Computed values

Within mBEEF, Zr₃Ge₂Sn (P3m1) is found to have a mean density of states in a window of roughly ±0.4 eV centred on EF of 0.656 states/eV per atom. Within r²SCAN+rVV10, TiW5Al2C4 (P3m1) is found to have a mean density of states in a window of roughly ±0.4 eV centred on EF of 0.575 states/eV per atom. Within PBEsol, Mo₂NiRh (Cmmm) is found to have an E_form of -0.08 eV per atom. Mg2Si (Fm-3m) (+1% biaxial strain in the (111) plane) was studied in LAK, where its strain energy equals 1.923 meV per atom and its average in-plane stress (tensile positive) equals 1.449 GPa. MgLaAl2 (P4/mmm) was studied in rev-vdW-DF2 (remark: doubtful), where its avg. Fermi velocity vF equals 5.137 10⁵ m/s. Within r2SCAN, CaLi4P2 (R-3m) is found to have an E_form of -0.97 eV per atom. Within PET-OMat-S (machine-learned potential), MnSi2 (P4/mmm) (remark: without LO-TO splitting) is found to have a maximum zone-center phonon frequency (no LO-TO splitting) of 492 cm-1. Mg₂ZnO₃ (Cc) (-1.2% biaxial strain in the (001) plane) was studied in r²SCAN+D4, where its average ε∞ equals 3.206 and its n_avg (long-wavelength limit, mean over directions) equals 1.791. InAl₂NAs₂ (Imm2) (-2.25% biaxial strain in the (100) plane) was studied in PET-OMat-S (machine-learned potential), where its strain energy equals 10.97 meV per atom and its average in-plane stress (tensile positive) equals -3.879 GPa. Na₂SrSbH (P4/mmm) was studied in PET-MAD-S 1.6 (machine-learned potential), where its E_form equals -0.71 eV per atom. Within LDA, V₂O (P-3m1) is found to have an E_form of -1.44 eV per atom. Experimentally, V2O (phase not stated) has a formation enthalpy of -456 kJ/mol, or -1.58 eV/atom. Within rVV10, ZrMn2S6 (P-3m1) (remark: without LO-TO splitting) is found to have a maximum zone-center phonon frequency (no LO-TO splitting) of 359 cm-1. Rb₅CuSbAs (R3m) (on the lattice of Cs5CuSbAs) was studied in PBEsol, where its calculated lowest direct bandgap equals 0.491 eV. MgAg₂Al₂ (C2/m) was studied in HSE06, where its lowest zone-centre optic mode frequency (negative when imaginary) equals 67.04 cm-1. SrCaCo₄Ge₄ (Cmmm) was studied in OFR2, where its mean density of states in a window of roughly ±0.2 eV centred on EF equals 0.428 states/eV per atom. ordered Mg₀.₄Zn₀.₆Te (Imm2) was studied in HSE06, where its calculated band gap equals 2.53 eV. VZnAl₂ (I-4m2) was studied in LAK, where its mean atomic volume equals 14.5 A^3/atom. ZrGe₂O₆ (P-31m) was studied in OFR2 (remark: doubtful), where its electron effective mass m* equals 0.85 m0. HgPtCl₆ (C2/m) (-3% uniaxial strain along [001]) was studied in MACE-MPA-0+D3(BJ) (machine-learned potential), where its strain energy equals 1.880 meV per atom and its uniaxial stress (+ tensile, − compressive) equals -0.823 GPa. LiAlSnS₄ (I-4) was studied in HISS (remark: doubtful), where its directionally averaged hole effective mass (harmonic mean) equals 1.681 m0. Within LDA, CuAgAl₂Se₄ (I-4) is found to have an electron effective mass m* of 0.11 m0. HgZn₃S₂Te₂ (P3m1) was studied in HSE06, where its calculated lowest direct bandgap equals 0.241 eV. BiSbIn₂S₆ (Pm) was studied in PBEsol, where its Hill-averaged shear modulus GH equals 13.89 GPa, its modulus of elasticity (Hill average) equals 35.27 GPa, its maximum zone-centre phonon frequency ω_max of the modelled cell equals 293.6 cm-1, its ΔH_mix relative to BiInS₃ (P21/m) and SbInS₃ (P21/m) equals 0.320 meV per atom, its isotropic Poisson ratio (VRH) equals 0.270 and its speed of sound (longitudinal, polycrystalline) equals 2.948 km/s. Within vdW-DF2, GeSc₂SeTe₃ (R3m) is found to have an E_form of -1.00 eV per atom.